DFT results

formula  space group  case  method  remark  result
dimorphite (As4S3)  #62  -  r2SCAN+rVV10  -  ΔE_f -0.12 eV atom⁻¹
KInSb3P  Pnma  temperature: 300, doping: 19  a constant relaxation time in r2SCAN with spin-orbit coupling  -  n-type Seebeck coefficient S (10¹⁹ cm⁻³, 300 K, CRTA) -323 μV K⁻¹; CRTA Seebeck coefficient α at n_h = 10¹⁹ cm⁻³ and T = 300 K 223 μV K⁻¹
intermetallic Ru2ZnIn4Sn  #84  -  HSE  -  calculated band-gap energy 0.50 eV
indium gallium antimonide (InGa3Sb4)  #215  (331) facet  r2SCAN+rVV10  may be polar  specific surface energy 0.76 J m⁻²
NiPtCr2O6  R3  temperature: 300  Boltzmann equation in r2SCAN+U  -  mean relative phonon linewidth at 300 K (BTE, r2SCAN+U) 0.64 %; relative contribution of phonon coherences to the lattice thermal conductivity at 300 K (BTE, r2SCAN+U) 0.43 %
Cs2NaPt3RhTe6  #166  temperature: 300, bands: hse06, carriers: holes, doping: 19  AMSET without the carriers' screening of phonons (r2SCAN's bands fitted to HSE06's, with spin-orbit coupling)  -  hole mobility at 300 K (AMSET) 46 cm2/V·s; AMSET hole mobility along the second-best axis at 300 K 55 cm2/V·s; polar optical phonon (POP) fraction of intrinsic hole scattering at 300 K 90 %; polar optical phonon scattering rate of holes in the pure crystal at 300 K 54.6 per ps; AMSET-calculated mobility at 300 K for a hole concentration of 10¹⁹ cm⁻³ 33 cm2/V·s; p-type conductivity at p = 10¹⁹ cm⁻³ and 300 K (AMSET) 52 S/cm
ScHfZnGa3Al10  #99  -  GGA-PBEsol  -  ρ 4.84 g cm⁻³; D(E_F) 0.44 per eV per atom
magnesium mercury telluride (MgHgTe2)  #122  -  r2SCAN+rVV10  -  ρ 5.86 g cm⁻³; energy above the convex hull of competing phases 15 meV per atom; cohesive energy (E_coh) 2.47 eV atom⁻¹
CsTaW6SbO24(NO2)  #146  element: O  HSE06, with a core hole  -  spread of O 1s binding energies across sites (HSE06) 8.07 eV
CuGaWMo2O8  #36  -  r²SCAN  -  ΔE_f -1.88 eV atom⁻¹
Ge5Te6  #166  -  r2SCAN+rVV10  -  atomic volume 27.0 Å³ per atom
Mn5H2F8  #12  -  r2SCAN+U  -  net magnetic moment μ 0.00 μB per atom